MgLaAgP2 [P3m1] by r²SCAN → elastic stiffness constant C13 45.12 GPa, elastic stiffness constant C33 136.6 GPa, elastic stiffness constant C44 42.00 GPa, νH 0.250, polycrystalline P-wave velocity 5.255 km s⁻¹, polycrystalline shear wave velocity 3.035 km s⁻¹
tetragonal MoRh [P4/mmm] by PBEsol → elastic stiffness constant C13 203.6 GPa, elastic stiffness constant C33 494.1 GPa, elastic stiffness constant C44 199.4 GPa, νH 0.273, polycrystalline P-wave velocity 6.646 km s⁻¹, polycrystalline shear wave velocity 3.717 km s⁻¹
tetragonal Sr2CaAl [P4mm] by PBEsol → elastic stiffness constant C13 15.44 GPa, elastic stiffness constant C33 26.88 GPa, elastic stiffness constant C44 14.32 GPa, unscreened plasma energy averaged over polarisation directions 3.245 eV, unscreened plasma energy in the basal plane 3.206 eV, c-axis Drude plasma frequency 3.322 eV
trigonal LaAuCdSb2 [P3m1] by HSE06 → elastic stiffness constant C13 33.20 GPa, elastic stiffness constant C33 71.42 GPa, elastic stiffness constant C44 17.62 GPa, νH 0.295, polycrystalline P-wave velocity 3.405 km s⁻¹, polycrystalline shear wave velocity 1.835 km s⁻¹
tetragonal GaB2N2P [I-4m2] by vdW-DF2 → elastic stiffness constant C13 101.1 GPa, elastic stiffness constant C33 373.4 GPa, elastic stiffness constant C44 55.47 GPa, νH 0.271, Vickers hardness predicted by an empirical model 14.64 GPa, polycrystalline P-wave velocity 8.715 km s⁻¹
BaSrSbF [P4/nmm] by PBEsol → elastic stiffness constant C13 23.21 GPa, elastic stiffness constant C33 48.01 GPa, elastic stiffness constant C44 10.31 GPa, νH 0.321, polycrystalline P-wave velocity 3.082 km s⁻¹, polycrystalline shear wave velocity 1.584 km s⁻¹
GaAl5N5As [R3] by r²SCAN → elastic stiffness constant C13 80.81 GPa, elastic stiffness constant C33 315.8 GPa, elastic stiffness constant C44 84.48 GPa, νH 0.256, Vickers hardness predicted by an empirical model 14.72 GPa, polycrystalline P-wave velocity 8.645 km s⁻¹
BaCuAs [P-6m2] by PBEsol → elastic stiffness constant C13 28.20 GPa, elastic stiffness constant C33 100.1 GPa, elastic stiffness constant C44 31.58 GPa, νH 0.240, polycrystalline P-wave velocity 4.149 km s⁻¹, polycrystalline shear wave velocity 2.426 km s⁻¹
tetragonal LiGaSnS4 [I-4] by PBEsol → elastic stiffness constant C13 26.51 GPa, elastic stiffness constant C33 46.49 GPa, elastic stiffness constant C44 26.51 GPa, νH 0.260, polycrystalline P-wave velocity 3.763 km s⁻¹, polycrystalline shear wave velocity 2.145 km s⁻¹
tetragonal TiPdAu [I4mm] by HSEsol → elastic stiffness constant C13 148.4 GPa, elastic stiffness constant C33 315.4 GPa, elastic stiffness constant C44 83.41 GPa, νH 0.355
trigonal ScTlGeBr6 [P312] by PBEsol → elastic stiffness constant C13 12.68 GPa, elastic stiffness constant C33 14.33 GPa, elastic stiffness constant C44 7.84 GPa, νH 0.339, polycrystalline P-wave velocity 2.362 km s⁻¹, polycrystalline shear wave velocity 1.167 km s⁻¹
YPt2Zn [P4/mmm] by HSE06 → elastic stiffness constant C13 116.4 GPa, elastic stiffness constant C33 204.8 GPa, elastic stiffness constant C44 29.51 GPa, νH 0.379, polycrystalline P-wave velocity 3.773 km s⁻¹, polycrystalline shear wave velocity 1.666 km s⁻¹
tetragonal MgPdZn2 [P4/mmm] by PBEsol → elastic stiffness constant C13 87.04 GPa, elastic stiffness constant C33 137.6 GPa, elastic stiffness constant C44 63.80 GPa, unscreened plasma energy averaged over polarisation directions 8.367 eV, unscreened plasma energy in the basal plane 8.718 eV, c-axis Drude plasma frequency 7.618 eV
tetragonal MgSc2Sn [P4/mmm] by r²SCAN → elastic stiffness constant C13 55.08 GPa, elastic stiffness constant C33 99.76 GPa, elastic stiffness constant C44 61.11 GPa, νH 0.245, polycrystalline P-wave velocity 5.303 km s⁻¹, polycrystalline shear wave velocity 3.081 km s⁻¹
trigonal KGaPH [P3m1] by LDA → elastic stiffness constant C13 22.82 GPa, elastic stiffness constant C33 42.28 GPa, elastic stiffness constant C44 27.90 GPa, νH 0.226, polycrystalline P-wave velocity 5.061 km s⁻¹, polycrystalline shear wave velocity 3.012 km s⁻¹
rhombohedral ordered In0.2Ga0.2Al0.6P [R3m] by PBEsol → elastic stiffness constant C13 44.13 GPa, elastic stiffness constant C33 160.6 GPa, elastic stiffness constant C44 38.24 GPa, νH 0.274, Vickers hardness predicted by an empirical model 6.564 GPa, polycrystalline P-wave velocity 6.530 km s⁻¹
Sc2O2Se [P-3m1] by r²SCAN → elastic stiffness constant C13 88.91 GPa, elastic stiffness constant C33 244.7 GPa, elastic stiffness constant C44 91.17 GPa, νH 0.265, polycrystalline P-wave velocity 7.168 km s⁻¹, polycrystalline shear wave velocity 4.056 km s⁻¹
GeAs2S4 [R-3m] by rVV10 → elastic stiffness constant C13 22.80 GPa, elastic stiffness constant C33 51.61 GPa, elastic stiffness constant C44 23.16 GPa, νH 0.253
trigonal YAgS2 [P3m1] by PBEsol → elastic stiffness constant C13 52.09 GPa, elastic stiffness constant C33 106.9 GPa, elastic stiffness constant C44 9.49 GPa, νH 0.378, polycrystalline P-wave velocity 4.499 km s⁻¹, polycrystalline shear wave velocity 1.991 km s⁻¹
trigonal SrCa2Se3 [P-3m1] by LDA → elastic stiffness constant C13 37.67 GPa, elastic stiffness constant C33 90.16 GPa, elastic stiffness constant C44 45.17 GPa, νH 0.237, polycrystalline P-wave velocity 4.839 km s⁻¹, polycrystalline shear wave velocity 2.841 km s⁻¹
rhombohedral MoSiC2 [R3m] by PBEsol → elastic stiffness constant C13 121.5 GPa, elastic stiffness constant C33 435.8 GPa, elastic stiffness constant C44 74.11 GPa, νH 0.307, polycrystalline P-wave velocity 8.152 km s⁻¹, polycrystalline shear wave velocity 4.304 km s⁻¹
rhombohedral YCd2AsO6 [R3] by HISS → elastic stiffness constant C13 123.5 GPa, elastic stiffness constant C33 199.7 GPa, elastic stiffness constant C44 89.80 GPa, νH 0.297, polycrystalline P-wave velocity 6.534 km s⁻¹, polycrystalline shear wave velocity 3.509 km s⁻¹
rhombohedral CaBiO3 [R3] by PBEsol → elastic stiffness constant C13 64.16 GPa, elastic stiffness constant C33 117.6 GPa, elastic stiffness constant C44 48.44 GPa, νH 0.308, polycrystalline P-wave velocity 4.815 km s⁻¹, polycrystalline shear wave velocity 2.537 km s⁻¹
trigonal ordered AlAs0.25P0.75 [P3m1] by PBEsol → elastic stiffness constant C13 43.23 GPa, elastic stiffness constant C33 165.1 GPa, elastic stiffness constant C44 34.37 GPa, νH 0.281, Vickers hardness predicted by an empirical model 6.408 GPa, polycrystalline P-wave velocity 7.165 km s⁻¹